Calculated properties

* NiMn<sub>2</sub>W (P4/mmm): r2SCAN-L E<sub>f</sub> 0.03 eV/atom
* C<sub>5</sub>H<sub>10</sub>N<sub>2</sub>Te<sub>2</sub> (C2/c): rVV10 E<sub>f</sub> 0.02 eV/atom
* Pb<sub>4</sub>Au<sub>2</sub>La<sub>3</sub> (C2/m): DFT-HSE06 E<sub>f</sub> -0.68 eV/atom
* Na<sub>2</sub>CsCl<sub>3</sub> (P-3m1): DFT-r2SCAN E<sub>f</sub> -2.09 eV/atom
* Au<sub>2</sub>GdSi<sub>2</sub> (P4/nmm): PET-OMat-S (machine-learned potential) E<sub>f</sub> -0.57 eV/atom
* Al<sub>2</sub>NiIr<sub>2</sub>FeHf<sub>2</sub> (P-4m2): DFT (LDA) (remark: doubtful: it includes the strain energy of another functional's geometry) E<sub>f</sub> -0.78 eV/atom
* Al<sub>3</sub>BN<sub>3</sub>Sb (Amm2): DFT (LDA) (remark: doubtful: it includes the strain energy of another functional's geometry) E<sub>f</sub> -0.73 eV/atom
* SnFeSc<sub>3</sub> (Pm-3m): PET-OMat-S (machine-learned potential) E<sub>f</sub> -0.17 eV/atom
* Ti<sub>3</sub>SnPb<sub>2</sub>O<sub>9</sub> (P4/mmm): MACE-MPA-0 (machine-learned potential) E<sub>f</sub> -2.41 eV/atom
* NbAlO<sub>4</sub> (Cmcm): RPA@r2SCAN E<sub>f</sub> -2.87 eV/atom
* GaAg<sub>2</sub>BaSe<sub>4</sub> (I-42m): MS0 E<sub>f</sub> -0.82 eV/atom
* PtReS<sub>2</sub>Se<sub>2</sub> (Pm): r2SCAN+D3(BJ) (remark: doubtful: it includes the strain energy of another functional's geometry) E<sub>f</sub> -0.29 eV/atom